Calculated properties

intermetallic CoNi (space group P$\bar{3}$m1)
functional: DFT-PBEsol
E$_f$: 0.0 eV per atom

ErPdAs (erbium palladium arsenide) (space group F$\bar{4}$3m)
functional: PET-OMat-S (machine-learned potential)
E$_f$: -1.1 eV per atom

TiN (titanium nitride) (space group Pm$\bar{3}$m)
functional: MS2
remark: doubtful: it includes the strain energy of another functional's geometry
E$_f$: -0.8 eV per atom
experiment: TiN (cubic, Fm-3m): formation enthalpy = -338.1 kJ/mol (298 K)

CdTa$_2$O$_6$ (cadmium tantalum oxide) (space group C2/m)
functional: DFT (r2SCAN)
E$_f$: -2.7 eV per atom

intermetallic SrPdCuZn (space group R3m)
functional: DFT (r2SCAN)
E$_f$: -0.4 eV per atom

SnMoS$_3$Se (space group C2/m)
functional: SG4
remark: doubtful: it includes the strain energy of another functional's geometry
E$_f$: -0.3 eV per atom

intermetallic NbNi$_7$ (space group P$\bar{6}$m2)
functional: hybrid DFT (HSE06)
E$_f$: 0.1 eV per atom

Hf2Pt3 (space group Cmcm)
functional: DFT-PBEsol
E$_f$: -1.1 eV per atom

PbSn$_5$Te$_6$ (lead tin telluride) (space group C2/m)
functional: optB88-vdW
remark: doubtful: it includes the strain energy of another functional's geometry
E$_f$: -0.3 eV per atom

intermetallic Ti$_4$Mo$_3$ (space group Cm)
functional: hybrid DFT (HSE06)
E$_f$: -0.1 eV per atom

BaSiN$_2$O$_8$ (space group C2/m)
functional: BEEF-vdW
remark: doubtful: it includes the strain energy of another functional's geometry
E$_f$: -0.9 eV per atom

intermetallic Fe$_2$Co$_7$Pt$_3$ (space group Cm)
functional: hybrid DFT (HSE06)
remark: doubtful: it includes the strain energy of another functional's geometry
E$_f$: -0.2 eV per atom